DFT results

formula; system; functional; remark; uptake rate ratio, Ru(0001) versus chlorinated Si₃N₄ (log10), at 150 °C; uptake rate ratio, Ru(0001) versus chlorinated Si₃N₄ (log10), at 250 °C; uptake rate ratio, Ru(0001) versus chlorinated Si₃N₄ (log10), at 350 °C
bare Ru(0001) versus β-Si3N4(0001) with 6.0 Cl and 6.0 NH per nm²; initial uptake of bis(cyclopentadienyl)ruthenium with no inhibitor, precursor at 10 Pa; transition-state theory on rev-vdW-DF2//r2SCAN+rVV10 (no better than guessing on published processes); "this method missed its lab check on sticking probabilities; first steps on ideal surfaces, not a film's selectivity; this approach missed its lab check on selectivity; uptake on Ru(0001) may be too high; uptake on chlorinated Si3N4 may be too high"; 54.5; 44.8; 38.1